First-principles data

We ran r²SCAN on antiperovskite AlTi3C (partner: Ag(001), face: (1 0 0)) and found that its r2SCAN work of adhesion to Ag(001) is 2.47 J/m^2 and its Wad/W_coh with Ag(001) (r2SCAN) is 1.24.
When inverse perovskite InSc3N (partner: Ag(001), face: (1 0 0)) is calculated with r²SCAN, the r2SCAN work of adhesion to Ag(001) is 1.64 J/m^2.
When V2Cr2C3 [C2/m] (partner: Ag(001), face: (3 1 -1)) is calculated with r²SCAN, the r2SCAN work of adhesion to Ag(001) is 1.74 J/m^2, the Wad/W_coh with Ag(001) (r2SCAN) is 0.87 and the interfacial energy with Ag(001) (r2SCAN) is 0.99 J/m^2.